Computed values

the copper cobalt oxide Cu2CoO3 in Pmmn was studied in r²SCAN+U, where its NN Cu–O separation equals 1.91 angstrom and its NN Co–O separation equals 2.03 angstrom.